a mean-field microkinetic model on rev-vdW-DF2 (worse than guessing on published processes) predicts that thermal ALD of Mo on Mo(110) from MoO2Cl2, then HCHO (doses: 10 Pa for 2 s then 100 Pa for 10 s, with 5 s purges) (remark: this model missed its lab check; saturation is unsure, as dense layers rebuild the surface; no growth of Mo, with solid MoO2 favoured; that may be false, as this functional puts deposition too far uphill) has a net GPC (Mo, 200 °C) of 0.00 atoms/nm², a net GPC (Mo, 300 °C) of 0.00 atoms/nm² and a net GPC (Mo, 400 °C) of 0.00 atoms/nm².